DFT (r2SCAN) run on NbGe (P213) finished: 1D u_rms(Nb) at 298 K = 0.063 Å, 1D u_rms(Ge) at 298 K = 0.075 Å
DFT (r2SCAN) run on HgBeSe2 (mercury beryllium selenide) (Pna21, #33), T/K = 300 finished: lattice thermal conductivity κ_L = 1.3 W/m·K, isotope-pure lattice thermal conductivity (LTC) = 1.3 W/m·K, κ_lat (grain size 100 nm) = 0.78 W/m·K, thermal diffusivity of the lattice = 0.77 mm²/s, volumetric specific heat at constant volume = 1.66 MJ/(m³ K), heat-capacity-weighted anharmonic linewidth-to-frequency ratio in percent = 2.8